compound	space group	system	theory	density of states within about 0.4 eV of the Fermi energy [states/eV per atom]
hexagonal Y3Pd3Ag2	P63/mcm, no. 193	-	r²SCAN	0.575
monoclinic ordered NbAs0.25P0.75	Cm, no. 8	neutral arsenic antisite on the phosphorus site (As_P) (site 5 of 6), cell size N_atoms = 32	HSE	0.154